First-principles data

We ran r2SCAN+rVV10 on polar orthorhombic (Pca21) HfO₂ with La on 3.12% of the cation sites and F on 1.56% of the anion sites (fully relaxed (zero stress), one Hf₃₁LaO₆₃F SQS realization, single ferroelectric domain, Voigt axes 1 ∥ long lattice vector and 3 ∥ P counted from fluorite) (remark: not checked against measurements) and found that its e33 is -1.44 C m⁻², its e31 is -1.57 C m⁻², its e32 is -1.40 C m⁻², its e15 is -0.22 C m⁻² and its e24 is 0.63 C m⁻².
We ran r2SCAN+rVV10 on Cd-substituted polar orthorhombic HfO₂ with Cd on 3.12% of cation sites and 1.56% of the O sites vacant to compensate it (fully relaxed (zero stress), one Hf₃₁CdO₆₃ SQS realization, single ferroelectric domain, Voigt axes 1 ∥ long lattice vector and 3 ∥ P counted from fluorite) (remark: not checked against measurements) and found that its e33 is -1.26 C m⁻², its e31 is -1.38 C m⁻², its e32 is -1.42 C m⁻², its e15 is -0.18 C m⁻² and its e24 is 0.59 C m⁻².